First-principles data

| Crystal | Space group | Case | Functional | Remark | Result |
|---|---|---|---|---|---|
| an As vacancy near the interface of Al2O3 on cation-terminated In0.5Ga0.5As(001) | - | 7.9 Å into the In0.5Ga0.5As from interface 1, the upper cation-terminated (001) face of In0.5Ga0.5As against Al2O3, at a site bonded to 2 Ga + 2 In | TASK | one site in one model; a metastable level in HSE06; not converged with the cell's size; the same calculation in HSE06 missed its lab check | transition level above valence band of In0.5Ga0.5As (0/-1) 0.64 eV |
| NbSi₂ | P6₂22 | Ni atom occupying a Nb lattice site (Ni_Nb) | r2SCAN | - | Bader charge of Ni -0.06 e; magnetic moment of Ni 0 μB; relaxation volume -5.7 Å³; shortest Ni-Si distance 2.55 Å; shortest Ni-Nb distance 3.24 Å |
| amorphous Ga-Zn mixed oxide with a molar Ga-to-Zn ratio of 1:2 | - | Zn atom (bonded to 4 O; 2.37 Å from the defect) at interstitial H (charge -1; as a hydroxyl; nearest metals Zn at 2.3 Å, Zn at 2.4 Å, Zn at 2.6 Å, Zn at 2.7 Å and Ga at 3.0 Å) | HSE06 on r²SCAN geometries | such values missed their lab check; a learned potential made the glass; metals trap two of the electrons, and in HSE06 such forms are almost never as stable as charge +1; includes a lasting rearrangement of the glass | quadrupole coupling C_Q of ⁶⁷Zn 16.5 MHz |
| reaction Ru(tmm)(CO)3* → Ru(CO)3* + tmm* on Al-terminated RuAl(100) precovered with 14.9 Al per nm² | - | 1.61 nm² cell, tmm: trimethylenemethane | harmonic transition-state theory on rev-vdW-DF2 | this method missed its lab check on clean surfaces' barriers; the barrier may be far too high, as the path may not begin at the reactant's lowest pose; the surface itself rearranges; the layer is metastable; the path may rise further; only an estimate, as no saddle converged; may be too fast, as any rise to the separated fragments isn't counted | log10 of the reaction probability per collision from the gas (300 °C) 0.0 |
| α-cristobalite SiO₂(101) surface with 4.9 single silanol groups/nm² | - | reaction La-O-H* + SiCl4 → La-O-SiCl3* + HCl (next cycle's ligand exchange; following O-H* + LaCp3 → O-La(C5H5)2* + CpH and then O-La(C5H5)2* + H2O → O-La(C5H5)(OH)* + CpH and then O-La(C5H5)(OH)* + H2O → O-La(OH)2* + CpH; the grafted La is bonded to two O and two OH of the surface), computational cell spanning 1.63 nm^2 | HSE06-D3(BJ)//r²SCAN+rVV10 | r2SCAN+rVV10 missed its lab check on barriers; a lower path may exist; the starting surface has a lower form | activation barrier (from an intermediate) 0.57 eV; transition-state energy (relative to the separated reactants) -0.96 eV; reverse barrier (from an intermediate) 0.97 eV; overall barrier (largest rise from any state to a later one, desorption included) 0.82 eV |
| 2H polytype of WS₂ (P63/mmc) with fluorine replacing 6.25% of the sulfur (2.3×10²¹ dopant atoms per cm³) | - | bulk layered crystal, periodic neutral dopants, undoped r2SCAN+rVV10 lattice, site symmetry m, no SOC | HSE06 on r²SCAN+rVV10 geometries | not checked against measurements; another form is close in energy, and other methods may prefer it; other states lie between the host-like edges | calculated change in the band gap on doping (between the host-like band edges) 0.038 eV; calculated gap between the doped cell's filled and empty bands (at the sampled k-points) 1.112 eV |
| wurtzite ZnO | P63mc | Rh on Zn's site, charge +2, spin 1/2, about Cs symmetry, nucleus: O with 4 Zn at 1.94 to 1.98 Å, 4.95 Å from the atom with the most spin, mean of 2 alike | DD-PBE0 on HSE06 geometries | - | isotropic ¹⁷O hyperfine coupling a -3.07 MHz; axial ¹⁷O hyperfine coupling b (A∥ = a + 2b) -1.37 MHz; quadrupole coupling eQVzz/h of ¹⁷O -0.46 MHz; net spin on the atom (in its Voronoi cell) 0.008 electrons |
| HfB₂ | P6/mmm | N in an interstitial position (Nᵢ), lowest-energy site, N coordinated by 2 B, N from NH₃ with H₂ released | r²SCAN+rVV10 on rescaled r²SCAN geometries | not checked against measurements | solution energy (without zero-point energy) 4.60 eV; solution energy (with zero-point energy from r2SCAN) 4.20 eV |
| single Mg atom adsorbed on TiN(111) with a monolayer of NH in the positions the next N layer would occupy | - | - | transition-state theory on r²SCAN+rVV10 | this method missed its lab check on barriers; an idealized termination | rate per path of hopping in the easiest direction (25 °C) 480 s⁻¹; rate per path of hopping in the easiest direction (100 °C) 53000 s⁻¹; rate per path of hopping in the easiest direction (250 °C) 1.2e+07 s⁻¹; rate per path of hopping in the easiest direction (400 °C) 2.3e+08 s⁻¹ |
| interstitial C near the interface of SiO2 on Si(001) (model 2) | - | 1.3 Å into the Si from interface 1, bonded to 3 Si at charge +1, bonded to 3 Si at charge -2 | HISS | one site in one model; one charge is only metastable; its rebonding leaves an atom further out short of a bond; the same calculation in HSE06 missed its lab check | transition level above valence band of Si (-1/-2) 1.78 eV |
| clean Mo(110) surface | - | F atom (bonded to C) of intact adsorbed CF3, adsorbate coverage of 0.89 per nm² | r²SCAN ΔSCF on r²SCAN+rVV10 geometries | not checked against measurements | core-level F 1s binding-energy shift (relative to F bonded to H in gaseous HF, after adding the adsorbate-free surface's work function) -2.66 eV; initial-state part of the F 1s shift (relative to F bonded to H in gaseous HF, after adding the adsorbate-free surface's work function) 1.46 eV; final-state (screening) part of the F 1s shift (relative to F bonded to H in gaseous HF, after adding the adsorbate-free surface's work function) -4.12 eV |
| Fe_1 on clean AlN(10-10) | - | - | transition-state theory on HSE06//r²SCAN+rVV10 with r²SCAN+rVV10's prefactor | the same calculation in r2SCAN+rVV10 missed its lab check on barriers | rate per path of hopping in the second easiest direction (25 °C) 3.6e-12 s⁻¹; rate per path of hopping in the second easiest direction (100 °C) 2.6e-07 s⁻¹; rate per path of hopping in the second easiest direction (250 °C) 0.095 s⁻¹; rate per path of hopping in the second easiest direction (400 °C) 110 s⁻¹ |
| clean Cu(111) surface | - | C atom (in C2H5; bonded to 2 H and C, and to 2 Cu of the surface) of the adsorbed product of the step ZnEt* → Zn* + Et* (earlier: ZnEt2 dissociates at its bond to Et), adsorbate coverage of 1.14 per nm² | RPBE ΔSCF on r²SCAN+rVV10 geometries | not checked against measurements; the product may have lower forms | core-level C 1s binding-energy shift (relative to C bonded to 3 H and C in gaseous ZnEt2, after adding the adsorbate-free surface's work function) -2.14 eV |
| bare bixbyite In2O3(111) | - | etch step COF2(g) → COF (on 1 In and 1 O) + F (on 2 In), with the surface's In-O parted (COF2 breaking its C-F bond), 1.78 nm² cell | HSE06-D3(BJ)//r²SCAN+rVV10 | - | calculated gap of the thin slab with its surface states (before the step) 2.35 eV; highest occupied level of the slab (before the step, relative to vacuum) -7.22 eV; lowest unoccupied level of the slab (before the step, relative to vacuum) -4.87 eV; calculated gap of the thin slab with its surface states (with the products adsorbed) 2.37 eV |
| magnesium impurity at the Σ5 (310)[001] symmetric tilt boundary in fcc iridium | - | substitutional solute on the Ir site, 4.28 atoms nm⁻² | r²SCAN + Landauer transport | this method missed its lab check on pure metals' clean boundaries; the solute changed the boundary's structure; may not be converged | specific resistance added to the clean boundary's -0.051 fΩ m²; specific resistance 0.738 fΩ m²; mean electron reflection probability 60.1 %; Landauer conductance per area 0.8147 ×10¹⁵ S/m² |
| dissociation of adsorbed O₂ into 2 O adatoms on Ru(0001) with PF₃ preadsorbed at 2.9 nm⁻² | - | periodic surface cell of 1.02 square nanometres | optB88-vdW//rev-vdW-DF2 | the same calculation in rev-vdW-DF2 missed its lab check on clean surfaces' barriers; any barrier to entering the layer is left out; the saddle is mainly another motion than the bond's breaking | energy of the transition state relative to the gas-phase reactant -2.08 eV |